{"compound": "bare W(110)", "system": "C atom (in C8H10O2Ru; bonded to 3 H and C; one of 2 alike) of the adsorbed product of the step Ru(dmbd)(CO)3 → Ru(dmbd)(CO)2* + CO* (dmbd = 2,3-dimethylbutadiene), coverage 0.88 per nm²", "method": "r²SCAN ΔSCF on r²SCAN+rVV10 geometries", "remark": "not checked against measurements; the product may have lower forms", "core-level C 1s binding-energy shift (relative to C bonded to 3 H and C in gaseous Ru(dmbd)(CO)3, after adding the adsorbate-free surface's work function) [eV]": -1.46, "initial-state part of the C 1s shift (relative to C bonded to 3 H and C in gaseous Ru(dmbd)(CO)3, after adding the adsorbate-free surface's work function) [eV]": 0.36, "final-state (screening) part of the C 1s shift (relative to C bonded to 3 H and C in gaseous Ru(dmbd)(CO)3, after adding the adsorbate-free surface's work function) [eV]": -1.82}
{"compound": "4H-silicon carbide", "space_group": "P63mc", "system": "Sc_Si-C_i, 4H polytype, charge -1, on the Si site with 4 C at 1.88 to 1.89 Å and the C site with 4 Si at 1.89 Å, atom: C with 3 Si at 1.80 to 1.81 Å and 1 Sc at 2.14 Å, 2.1 Å from the defect", "method": "PBEsol ΔSCF on r²SCAN geometries", "remark": "such values missed their lab check", "core-level C 1s binding-energy shift (relative to the same site in the perfect crystal) [eV]": -1.69, "core-level C 1s binding-energy shift (relative to the mean over C's sites in the perfect crystal) [eV]": -1.71}
{"compound": "α-cristobalite SiO2(101) with 4.9 single silanols per nm²", "system": "C atom (bonded to H, 2 C and Al; one of 3 alike) of intact adsorbed Al(iPr)3, coverage 0.61 per nm²", "method": "r²SCAN ΔSCF on r²SCAN+rVV10 geometries", "remark": "not checked against measurements", "core-level C 1s binding-energy shift (relative to C bonded to H, 2 C and Al in gaseous Al(iPr)3) [eV]": -0.85, "initial-state part of the C 1s shift (relative to C bonded to H, 2 C and Al in gaseous Al(iPr)3) [eV]": -0.37, "final-state (screening) part of the C 1s shift (relative to C bonded to H, 2 C and Al in gaseous Al(iPr)3) [eV]": -0.48}
{"compound": "Ru(0001)-(1×1)-H with H in all fcc hollows", "system": "C atom (bonded to 3 H and N) of intact adsorbed MeNH2, coverage 0.99 per nm²", "method": "PBEsol ΔSCF on r²SCAN+rVV10 geometries", "remark": "not checked against measurements", "core-level C 1s binding-energy shift (relative to C bonded to 3 H and N in gaseous MeNH2, after adding the adsorbate-free surface's work function) [eV]": -0.73}
{"compound": "Mo(110) surface with a 1/2 ML (2×1) oxygen overlayer in threefold sites", "system": "C atom (bonded to H, N and 2 C; one of 2 alike) of intact adsorbed SiH3(NiPr2), coverage 0.89 per nm²", "method": "r²SCAN ΔSCF on r²SCAN+rVV10 geometries", "remark": "not checked against measurements; at best metastable, as a reacted form is lower; the hole is probably overscreened in this small cell", "core-level C 1s binding-energy shift (relative to C bonded to H, N and 2 C in gaseous SiH3(NiPr2), after adding the adsorbate-free surface's work function) [eV]": -0.24}
{"compound": "model 4 of a 4H-SiC slab with SiO2-covered polar surfaces", "system": "C atom (bonded to 1 C at 1.61 Å and 3 Si at 1.89 to 1.94 Å; 1.3 Å from the defect's centre; 1.2 Å into the 4H-SiC from the interface at the Si face (0001) of 4H-SiC) at a regular C-C bond with added 2 H (charge 0; 0.6 Å into the 4H-SiC from the interface at the Si face (0001) of 4H-SiC) in a stack", "method": "r²SCAN ΔSCF on HSE06 geometries", "remark": "atoms' shifts narrowly missed their lab check; one small model of the interface; the named bond stays whole, and another breaks", "core-level C 1s binding-energy shift (relative to the mean line inside the 4H-SiC without the defect) [eV]": 0.72}
{"compound": "hydroxylated β-Ga2O3(010) surface with 5.8 terminal and 5.8 bridging OH groups per nm²", "system": "C atom (bonded to H and 2 O) of intact adsorbed HCOOH, coverage 0.73 per nm²", "method": "PBEsol ΔSCF on r²SCAN+rVV10 geometries", "remark": "not checked against measurements; partly dissociated, with a bond stretched by over 18%; at best metastable, as a reacted form is lower; less sure, as electrons probably drifted into a level that the hole pulls down", "core-level C 1s binding-energy shift (relative to C bonded to H and 2 O in gaseous HCOOH) [eV]": -1.49}
{"compound": "clean anatase TiO2(101)", "system": "C atom (bonded to 3 H and Al; C-Al 1.97 Å) of intact adsorbed AlMe2Cl, coverage 0.86 per nm²", "method": "PBEsol ΔSCF on r²SCAN+rVV10 geometries", "remark": "not checked against measurements", "core-level C 1s binding-energy shift (relative to C bonded to 3 H and Al in gaseous AlMe2Cl) [eV]": -1.62}
{"compound": "hydroxylated α-Al2O3(0001), with 15.3 bridging OH per nm²", "system": "C atom (in a molecule with no bond to the surface; bonded to 2 C; one of 2 alike) of intact adsorbed 3-hexyne, coverage 0.73 per nm²", "method": "HSE06 ΔSCF on r²SCAN+rVV10 geometries", "remark": "not checked against measurements", "core-level C 1s binding-energy shift (relative to C bonded to 2 C in gaseous hexyne) [eV]": -0.69}
{"compound": "hydroxylated monoclinic HfO2 (001) facet with 7.6 μ-OH groups per nm²", "system": "C atom (in C11H24N3Zr; bonded to 3 H and N; one of 5 alike) of reacted ZrCp(NMe2)3 (turned into C11H24N3Zr (with H from the slab, on Hf and O)), coverage 0.95 per nm²", "method": "r²SCAN ΔSCF on r²SCAN+rVV10 geometries", "remark": "not checked against measurements; other products may be lower", "core-level C 1s binding-energy shift (relative to C bonded to 3 H and N in gaseous ZrCp(NMe2)3) [eV]": -0.06, "initial-state part of the C 1s shift (relative to C bonded to 3 H and N in gaseous ZrCp(NMe2)3) [eV]": 0.83, "final-state (screening) part of the C 1s shift (relative to C bonded to 3 H and N in gaseous ZrCp(NMe2)3) [eV]": -0.89}
{"compound": "H/Si(100)-(2×1) (1 ML, one H per dimer atom)", "system": "C atom (in C4H10O2Sb; bonded to 2 H, O and C; one of 2 alike) of the adsorbed product of the step Si-H* + Sb(OEt)3 → Si-Sb(OEt)2* + EtOH, coverage 0.85 per nm²", "method": "PBEsol ΔSCF on r²SCAN+rVV10 geometries", "remark": "not checked against measurements; the product may have lower forms; less sure, as electrons probably drifted into a level that the hole pulls down", "core-level C 1s binding-energy shift (relative to C bonded to 2 H, O and C in gaseous Sb(OEt)3) [eV]": -1.20}
{"compound": "amorphous InGaZnO4 surface at a coverage of 6.9 OH per nm²", "system": "C atom (in C12H33HfN4; bonded to 2 H, N and C; one of 4 alike) of reacted Hf(NEtMe)4 (turned into C12H33HfN4 (with H from the slab, on Ga and O)), coverage 0.43 per nm²", "method": "PBEsol ΔSCF on r²SCAN+rVV10 geometries", "remark": "not checked against measurements; one small patch, and a learned potential made the glass; the surface is metastable, as it has a lower form; other products may be lower", "core-level C 1s binding-energy shift (relative to C bonded to 2 H, N and C in gaseous Hf(NEtMe)4) [eV]": -0.53}
{"compound": "bixbyite (Ia-3) In2O3 with a hydroxylated (111) face carrying bridging OH at an areal density of 3.4 nm⁻²", "system": "C atom (in C4H12NSi; bonded to 3 H and C; one of 2 alike) of the adsorbed product of the step O-H* + SiH2(NEt2)2 → O-SiH2(NEt2)* + HNEt2, coverage 0.56 per nm²", "method": "r²SCAN ΔSCF on r²SCAN+rVV10 geometries", "remark": "not checked against measurements; the product may have lower forms", "core-level C 1s binding-energy shift (relative to C bonded to 3 H and C in gaseous SiH2(NEt2)2) [eV]": -1.13, "initial-state part of the C 1s shift (relative to C bonded to 3 H and C in gaseous SiH2(NEt2)2) [eV]": -0.18, "final-state (screening) part of the C 1s shift (relative to C bonded to 3 H and C in gaseous SiH2(NEt2)2) [eV]": -0.95}
{"compound": "h-BN", "space_group": "P63/mmc", "system": "C on B's site next to C on N's site, at the measured lattice, charge 0, atom: C with 1 C at 1.37 Å and 2 N at 1.41 Å, part of the defect", "method": "r²SCAN ΔSCF", "remark": "such values missed their lab check", "core-level C 1s binding-energy shift (relative to C on N's site at charge -1) [eV]": 7.19, "initial-state part of the C 1s shift (relative to C on N's site at charge -1) [eV]": 7.25, "final-state (screening) part of the C 1s shift (relative to C on N's site at charge -1) [eV]": -0.06}
{"compound": "clean Rh(111)", "system": "C atom (bonded to 3 H and C; one of 3 alike) of intact adsorbed tBuOH, coverage 1.01 per nm²", "method": "r²SCAN ΔSCF on r²SCAN+rVV10 geometries", "remark": "not checked against measurements", "core-level C 1s binding-energy shift (relative to C bonded to 3 H and C in gaseous tBuOH, after adding the adsorbate-free surface's work function) [eV]": -0.80, "initial-state part of the C 1s shift (relative to C bonded to 3 H and C in gaseous tBuOH, after adding the adsorbate-free surface's work function) [eV]": 1.39, "final-state (screening) part of the C 1s shift (relative to C bonded to 3 H and C in gaseous tBuOH, after adding the adsorbate-free surface's work function) [eV]": -2.19}
{"compound": "pristine TiN (100) facet", "system": "C atom (bonded to 3 H and C) of intact adsorbed Si(nPr)(OMe)3, coverage 0.56 per nm²", "method": "RPBE ΔSCF on r²SCAN+rVV10 geometries", "remark": "not checked against measurements; the hole is probably overscreened in this small cell", "core-level C 1s binding-energy shift (relative to C bonded to 3 H and C in gaseous Si(nPr)(OMe)3, after adding the adsorbate-free surface's work function) [eV]": -1.62}
{"compound": "bare RuAl(110)", "system": "C atom (bonded to 3 F and C; one of 2 alike) of intact adsorbed hexafluoroacetylacetone (enol), coverage 1.00 per nm²", "method": "PBEsol ΔSCF on r²SCAN+rVV10 geometries", "remark": "not checked against measurements", "core-level C 1s binding-energy shift (relative to C bonded to 3 F and C in gaseous Hhfac, a mean over 2 such atoms, after adding the adsorbate-free surface's work function) [eV]": -2.58}
{"compound": "hydroxylated monoclinic ZrO2 (-111) facet with 4.5 μ-OH groups per nm²", "system": "C atom (bonded to 3 H and C; one of 2 alike) of intact adsorbed Hf(MeCp)2Me(OMe), coverage 0.75 per nm²", "method": "HSE06 ΔSCF on r²SCAN+rVV10 geometries", "remark": "not checked against measurements", "core-level C 1s binding-energy shift (relative to C bonded to 3 H and C in gaseous Hf(MeCp)2Me(OMe)) [eV]": -0.70}
{"compound": "adsorbate-free hexagonal La2O3(0001)", "system": "C atom (bonded to 3 H and C) of intact adsorbed EtSH, coverage 0.83 per nm²", "method": "HSE06 ΔSCF on r²SCAN+rVV10 geometries", "remark": "not checked against measurements; at best metastable, as a reacted form is lower; a little less sure, as it converged slowly", "core-level C 1s binding-energy shift (relative to C bonded to 3 H and C in gaseous EtSH) [eV]": -0.80}
{"compound": "gaseous ethylamine (EtNH2)", "system": "C atom (bonded to 2 H, N and C), isolated molecule", "method": "CCSD(T) with a fixed core hole on r²SCAN+rVV10 geometries", "core-level C 1s binding-energy shift (relative to C bonded to 4 H in gaseous CH4) [eV]": 0.62}
{"compound": "clean Cu(111)", "system": "C atom (bonded to 3 H and Si) of intact adsorbed SiMe(NMe2)3, coverage 1.14 per nm²", "method": "RPBE ΔSCF on r²SCAN+rVV10 geometries", "remark": "not checked against measurements; the hole is probably overscreened in this small cell", "core-level C 1s binding-energy shift (relative to C bonded to 3 H and Si in gaseous SiMe(NMe2)3, after adding the adsorbate-free surface's work function) [eV]": -0.14}
{"compound": "clean Ti(0001)", "system": "C atom (in C5H7O; bonded to 2 C and O, and to 2 Ti of the surface) of reacted acetylacetone (enol) (split into C5H7O (on Ti), O (on Ti) and H (on Ti)), coverage 0.84 per nm²", "method": "RPBE ΔSCF on r²SCAN+rVV10 geometries", "remark": "not checked against measurements; other products may be lower", "core-level C 1s binding-energy shift (relative to C bonded to O and 2 C in gaseous Hacac, 1.31, 1.38 and 1.49 Å from its heavy neighbours, after adding the adsorbate-free surface's work function) [eV]": -2.88}
{"compound": "H/Ge(100)-(2×1) (1 ML, one H per dimer atom)", "system": "C atom (in C6H18HfN3; bonded to 3 H and N; one of 6 alike) of the adsorbed product of the step Ge-H* + Hf(NMe2)4 → Ge-Hf(NMe2)3* + HNMe2, coverage 0.78 per nm²", "method": "HSE06 ΔSCF on r²SCAN+rVV10 geometries", "remark": "not checked against measurements; the product may have lower forms", "core-level C 1s binding-energy shift (relative to C bonded to 3 H and N in gaseous Hf(NMe2)4, a mean over 8 such atoms) [eV]": -0.05}
{"compound": "clean NiSi(010) slab (Miller indices referred to the Pnma cell with b shortest)", "system": "C atom (bonded to 3 H and Al, and to Ni of the surface) of intact adsorbed AlMe2(OiPr), coverage 0.44 per nm²", "method": "PBEsol ΔSCF on r²SCAN+rVV10 geometries", "remark": "not checked against measurements; the thin slab distorts; the surface is metastable, as it has a lower form; at best metastable, as a reacted form is lower", "core-level C 1s binding-energy shift (relative to C bonded to 3 H and Al in gaseous AlMe2(OiPr), after adding the adsorbate-free surface's work function) [eV]": -1.20}
{"compound": "clean Co(0001)", "system": "C atom (bonded to H, 2 C and Mo; C-C 1.40 to 1.42 Å, C-Mo 2.35 Å; one of 6 alike) of intact adsorbed Mo(C6H6)2, coverage 1.19 per nm²", "method": "RPBE ΔSCF on r²SCAN+rVV10 geometries", "remark": "not checked against measurements; partly dissociated, with a bond stretched by over 18%", "core-level C 1s binding-energy shift (relative to C bonded to H, 2 C and Mo in gaseous Mo(C6H6)2, after adding the adsorbate-free surface's work function) [eV]": -0.46}
{"compound": "clean rutile SnO2(110)", "system": "C atom (in C5H7O2; bonded to 3 H and C; one of 2 alike) of reacted acetylacetone (enol) (split into C5H7O2 (on Sn) and H (on O)), coverage 0.78 per nm²", "method": "r²SCAN ΔSCF on r²SCAN+rVV10 geometries", "remark": "not checked against measurements; other products may be lower", "core-level C 1s binding-energy shift (relative to C bonded to 3 H and C in gaseous Hacac, a mean over 2 such atoms) [eV]": -0.20, "initial-state part of the C 1s shift (relative to C bonded to 3 H and C in gaseous Hacac, a mean over 2 such atoms) [eV]": 0.95, "final-state (screening) part of the C 1s shift (relative to C bonded to 3 H and C in gaseous Hacac, a mean over 2 such atoms) [eV]": -1.15}
{"compound": "wurtzite aluminum nitride", "system": "C_N-C_N, charge 0, atom: C with 4 Al at 1.93 to 2.00 Å, part of the defect", "method": "HSE06 ΔSCF on r²SCAN geometries", "remark": "such values missed their lab check", "core-level C 1s binding-energy shift (relative to C on N's site at charge -1) [eV]": 2.39}
{"compound": "β-Si3N4(0001) slab terminated by 6.0 NH2 and 6.0 NH per square nanometer of surface", "system": "C atom (in C4H12HfN2; bonded to 3 H and N; one of 4 alike) of the adsorbed product of the step N-H* + N-Hf(NMe2)3* → (N)2Hf(NMe2)2* + HNMe2 (earlier: Hf(NMe2)4 binds at N-H and loses NMe2 as HNMe2), coverage 0.67 per nm²", "method": "HSE06 ΔSCF on r²SCAN+rVV10 geometries", "remark": "not checked against measurements; the product may have lower forms", "core-level C 1s binding-energy shift (relative to C bonded to 3 H and N in gaseous Hf(NMe2)4, a mean over 8 such atoms) [eV]": -1.17}
{"compound": "hydroxyl-terminated wurtzite ZnO(0001) with bridging OH at a surface density of 5.6 nm⁻²", "system": "C atom (in CH3Zn; bonded to 3 H and Zn) of the adsorbed product of the step O-H* + ZnMe2 → O-ZnMe* + CH4, coverage 0.92 per nm²", "method": "r²SCAN ΔSCF on r²SCAN+rVV10 geometries", "remark": "not checked against measurements; the slab has an unscreened polarization field; the product may have lower forms", "core-level C 1s binding-energy shift (relative to C bonded to 3 H and Zn in gaseous ZnMe2) [eV]": -2.45, "initial-state part of the C 1s shift (relative to C bonded to 3 H and Zn in gaseous ZnMe2) [eV]": -1.32, "final-state (screening) part of the C 1s shift (relative to C bonded to 3 H and Zn in gaseous ZnMe2) [eV]": -1.13}
{"compound": "bare Al(111)", "system": "C atom (bonded to 3 H and Al; one of 2 alike) of intact adsorbed AlMe2(OiPr), coverage 0.91 per nm²", "method": "r²SCAN ΔSCF on r²SCAN+rVV10 geometries", "remark": "not checked against measurements", "core-level C 1s binding-energy shift (relative to C bonded to 3 H and Al in gaseous AlMe2(OiPr), after adding the adsorbate-free surface's work function) [eV]": -2.00, "initial-state part of the C 1s shift (relative to C bonded to 3 H and Al in gaseous AlMe2(OiPr), after adding the adsorbate-free surface's work function) [eV]": 0.14, "final-state (screening) part of the C 1s shift (relative to C bonded to 3 H and Al in gaseous AlMe2(OiPr), after adding the adsorbate-free surface's work function) [eV]": -2.14}
{"compound": "clean Ir(111)", "system": "C atom (in C9H15Pt; bonded to 3 H and Pt; C-Pt 2.05 Å) of the adsorbed product of the step Pt(MeCp)Me3 → C9H15Pt* + H* (Pt(MeCp)Me3 dissociates at a C-H bond of the ring's methyl), coverage 0.98 per nm²", "method": "RPBE ΔSCF on r²SCAN+rVV10 geometries", "remark": "not checked against measurements; the product may have lower forms; a charge-transfer final state, so the main line may lie higher", "core-level C 1s binding-energy shift (relative to C bonded to 3 H and Pt in gaseous Pt(MeCp)Me3, after adding the adsorbate-free surface's work function) [eV]": 0.20}